First-principles data

crystal, space group, method, m_e* [m_e]
manganese vanadium iodide Mn3VI8, R-3m, r2SCAN+U+rVV10, 1.40
cesium cadmium neptunium sulfide Cs2CdNp2S6, C2/m, r2SCAN+rVV10, 9.80
lithium actinium aluminum oxide Li2AcAlO4, I-42m, r2SCAN meta-GGA, 0.47
Zr3Pd4Bi4 intermetallic, I-42m, r2SCAN meta-GGA, 0.30
thallium vanadium sulfide TlV2S4, Imm2, r2SCAN meta-GGA, 2.50
lanthanum silver cadmium fluoride LaAgCdF6, P42nm, r2SCAN meta-GGA, 0.58
gadolinium vanadium oxide GdVO4, P4/nbm, r2SCAN meta-GGA, 1.50
copper aluminum chloride CuAlCl5, C2/c, r2SCAN+rVV10, 2.70
rubidium sodium mercury hydride Rb3NaHg2H8, P-3m1, r2SCAN meta-GGA, 0.46
Tl2Cu2HfS4, C2/m, r2SCAN meta-GGA, 0.49
In3CuP2S2, P-4m2, r2SCAN meta-GGA, 0.09
Rb3K4LiCl8, C2/m, r2SCAN+rVV10, 0.47
C26H42Si2, P-1, r2SCAN+rVV10, 12.00
C14H9NOS, P21, r2SCAN+rVV10, 12.00
C20H16N4O4, P-1, r2SCAN+rVV10, 6.80
VO2F, P31, r2SCAN meta-GGA, 4.90
sodium neptunium plutonium selenide Na3Np2PuSe6, C2/m, r2SCAN+rVV10, 4.40
rubidium zinc phosphide RbZnP, P-6m2, r2SCAN+rVV10, 0.21
YPS4, P-1, r2SCAN+rVV10, 1.00
Cr(C3H6O)2(SCN)2, P-1, r2SCAN+rVV10, 4.70
ZnMnLa2As2O2, P-4m2, r2SCAN meta-GGA, 0.72
V2BaO2F8, P-1, r2SCAN+rVV10, 15.00
ScTlSeS, R3m, r2SCAN+rVV10, 0.51
PrHIBr, P-3m1, r2SCAN+rVV10, 1.40
calcium zinc oxide Ca5ZnO6, C2/m, r2SCAN meta-GGA, 0.44
potassium uranium plutonium sulfide K3UPu2S6, C2/m, r2SCAN+rVV10, 6.20
barium copper zinc fluoride Ba2Cu3ZnF14, C2/c, r2SCAN meta-GGA, 19.00
rubidium promethium terbium telluride Rb3PmTb2Te6, C2/m, r2SCAN+rVV10, 0.49
francium lithium thallium chloride Fr2LiTlCl6, Fm-3m, r2SCAN+rVV10, 0.50
C13H9FO3, P-1, r2SCAN+rVV10, 5.70
C22H16N2O8, P-1, r2SCAN+rVV10, 8.50
C16H14N8S2, P21/c, r2SCAN+rVV10, 3.00